DFT results

amorphous InGaZnO4 (a-InGaZnO4), O atom (bonded to 1 In and 2 Ga; to 1 In, 2 Ga and 1 Zn without the defect; 2.49 Å from the defect) at an O vacancy (charge 0; the missing O was bonded to 2 In, 1 Ga and 1 Zn; nearest metals In at 2.0 Å, In at 2.1 Å, Ga at 2.4 Å, Zn at 2.4 Å and In at 3.2 Å) by LAK on r2SCAN geometries (remark: such values missed their lab check; a learned potential made the glass) -> electric quadrupole coupling constant C_Q of the O-17 nucleus 3.97 MHz